First-principles data

TaNbNiRh (No. 99)
functional: DFT (r2SCAN)
main component V$_{zz}$ of the EFG tensor at Rh: -11.8 ×10²¹ V/m²
asymmetry parameter of the electric field gradient at Rh: 0.00

Sr3Si4P6 (P21/m)
functional: r2SCAN shifted to the HSE06 gap
refractive index along c* at a wavelength of 589 nm: 3.19
refractive index n along [010] at λ = 589 nm: 3.27
refractive index n along [100] at λ = 589 nm: 3.42

BaSrNBr (No. 160)
functional: r2SCAN + spin-orbit coupling
r2SCAN gap with SOC: 2.06 eV

Mo$_5$B$_2$P (No. 140)
functional: DFT (r2SCAN)
ε$_2$^inter(0.5 eV): 171
ε$_2$^inter(0.75 eV): 88
ε$_2$^inter(1 eV): 74
ε$_2$^inter(1.25 eV): 48
ε$_2$^inter(1.5 eV): 34
ε$_2$^inter(2 eV): 16

La$_6$GeSb$_2$Te$_3$ (No. 12), 121Sb Mössbauer spectrum
functional: r2SCAN+rVV10
isomer shift at Sb nuclei (InSb standard): 1.18 mm/s
nuclear quadrupole coupling constant of antimony: -0.78 mm/s
main component V$_{zz}$ of the EFG tensor at Sb: 1.77 ×10²¹ V/m²
asymmetry parameter of the electric field gradient at Sb: 0.17

LiWPt$_6$ (No. 123)
functional: DFT (r2SCAN)
ΔE$_f$: -0.39 eV atom⁻¹

Sc2PtGe (P21/m)
functional: DFT (r2SCAN)
avg. Bader charge (Sc): 1.63 e
avg. Bader charge (Pt): -2.00 e
avg. Bader charge (Ge): -1.26 e

BaMnMo$_2$O$_8$ (No. 148)
functional: r2SCAN+U
avg. Bader charge (Ba): 1.68 e
avg. Bader charge (Mn): 1.64 e
avg. Bader charge (Mo): 2.70 e
avg. Bader charge (O): -1.09 e

RuI$_2$Cl$_2$ (No. 65)
functional: hybrid DFT (HSE06)
calculated electronic band gap: 0.00 eV

Sn3AsTe2 (I4/mmm)
functional: r2SCAN+rVV10
spectral extent of optical hyperbolicity: 0.17 eV
mean interband ε″ (800–2500 nm): 25

Ho2CdS4 (Fd-3m)
functional: GW (G₀W₀@r2SCAN)
remark: 4f levels left out
calculated direct band gap: 2.64 eV
Z$_{VBM}$: 0.77
spectral weight of the quasiparticle peak at the CBM: 0.81

Cs$_3$AgPo (No. 176)
functional: r2SCAN+rVV10
avg. Bader charge (Cs): 0.68 e
avg. Bader charge (Ag): -0.62 e
avg. Bader charge (Po): -1.43 e

ordered Ni$_3$Sn$_{0.5}$Si$_{0.5}$ (No. 123)
functional: DFT (r2SCAN)
CIELAB lightness L*: 86
color coordinate a*: -1
b* (CIELAB color): 10
C* (CIELAB color): 10

BaPd (No. 194)
functional: DFT (r2SCAN)
C$_{11}$: 58.2 GPa
C$_{12}$: 32.5 GPa
C$_{13}$: 27.9 GPa
C$_{33}$: 73.4 GPa
C$_{44}$: 14.1 GPa

LaAg3Zn2 (P6/mmm)
functional: DFT (r2SCAN)
modulus of elasticity in shear: 32.9 GPa
Young's modulus: 87.4 GPa
Poisson ratio: 0.33
density ρ: 8.23 g/cm^3
bulk modulus (K): 84.1 GPa
A^U: 0.06

MgInTe$_2$ (No. 166)
functional: r2SCAN+rVV10
ε$_2$^inter(0.5 eV): 0.00
ε$_2$^inter(0.75 eV): 0.00
ε$_2$^inter(1 eV): 0.01
ε$_2$^inter(1.25 eV): 0.73
ε$_2$^inter(1.5 eV): 3.9
ε$_2$^inter(2 eV): 16